Calculated properties

CdCoOS, (100) thin film, thickness t ≈ 11 Å (ordered-cell indices), Ca substitution at the outermost Cd sites; HSE (remark: doubtful); CBM depth below vacuum: 3.68 eV
trigonal Ge2Te3 (No. 162), freestanding sheet, 2-layer stack; r2SCAN+rVV10 (remark: doubtful); DOS within ~0.2 eV of EF: 0.347 states/eV per atom
trigonal Sn3As2S6 (No. 147), (10-11) face, film thickness 4.4 Å; MACE-MPA-0 (machine-learned potential); surface energy per unit area: 0.13 J/m2
Zr3CoPtNiAl3 (P3), neutral Co interstitial, 27-atom cell; r2SCAN-L (remark: doubtful: the average over energy may be far from the value at the Fermi level itself, and can even change the other way); DOS within ~0.4 eV of EF: 0.553 states/eV per atom
YAsTe (P4/nmm), neutral Y-on-Te antisite, 48-atom cell; r²SCAN (remark: doubtful: the cells may differ in a second way, such as a distortion that only some of them made, so their differences needn't come from the stated change); DOS within ~0.4 eV of EF: 0.199 states/eV per atom
trigonal Co3AuSn2 (No. 164), (10-10) face, film thickness 14.9 Å; HSE; DOS within ~0.2 eV of EF: 0.228 states/eV per atom; spin polarization near EF: -4.13 %; maximum site-projected spin moment: 2.009 μ_B
tetragonal CaSn2Sb (No. 123), neutral Sn vacancy, supercell size: 32 atoms, reference: pure elements; r2SCAN+SOC (remark: doubtful: it includes the strain energy of another functional's geometry); formation energy: -0.02 eV
Mg4Ag5Zn (P4/mmm), (110) surface, 6.9 Å film; r²SCAN; calculated band-gap energy: 0.00 eV
Mg3HgSe4 (P-43m); HSE; formation energy: -1.14 eV atom⁻¹
monoclinic Rb3NbSeSTe2 (No. 8); optB88-vdW; mean atomic volume: 38.9 Å^3/atom
trigonal YGaN2 (No. 156), (11-20) face, film thickness 7.0 Å; GGA-PBEsol; CBM depth below vacuum: 2.25 eV
Hf2CuGe2 (C2/m), (010) surface, 3.8 Å film; HSE (remark: doubtful: it includes the strain energy of another functional's geometry); surface energy per unit area: 1.83 J/m2
tetragonal Zr4NbC4 (No. 87), (001) face, film thickness 9.3 Å; HSE12s; DOS within ~0.2 eV of EF: 0.365 states/eV per atom
rhombohedral Tl2MnSnCl6 (No. 148), (11-20) face, film thickness 14.8 Å; HSE12 (remark: not the ground state); magnetic moment: 0.50 μB per atom
orthorhombic Nb8Fe (No. 69), (001) face, film thickness 13.6 Å; HSEsol; work function: 4.83 eV
Si2Te3 (P-31m), sheet, 1 layer; PET-OMat-S (machine-learned potential) (remark: doubtful: it includes the strain energy of another functional's geometry); formation energy: 0.01 eV atom⁻¹
monoclinic ordered Cd0.6Zn0.4Se (No. 8); HSE; formation energy: -0.80 eV atom⁻¹
tetragonal ZrVGe (No. 139), (001) face, film thickness 21.6 Å; PBEsol+SOC; DOS within ~0.2 eV of EF: 0.641 states/eV per atom
chalcopyrite CuGaTe2 (I-42d); HSEsol; calculated widest gap in the density of states around EF: 1.469 eV; calculated energy of the lowest unoccupied state relative to the highest occupied state: 1.469 eV [experimental value: band gap = 1.23 eV (chalcopyrite)]
LuPdSn (P31m), neutral Sn vacancy, 27-atom cell; r²SCAN; DOS within ~0.4 eV of EF: 0.403 states/eV per atom
hexagonal Ag3Al (No. 187), (11-20) face, film thickness 4.3 Å; r²SCAN (remark: doubtful); DOS within ~0.2 eV of EF: 0.512 states/eV per atom
chalcopyrite ZnSnP2 (No. 122), W on the Sn site, on 1 of 8 sublattice sites; MACE-MPA-0 (machine-learned potential); energy of substitution: 1.34 eV
orthorhombic Ti5In (No. 65); r²SCAN; DOS within ~0.2 eV of EF: 1.269 states/eV per atom
rhombohedral Au9In3Bi2Sb (No. 146); GGA-PBEsol; formation energy: -0.06 eV atom⁻¹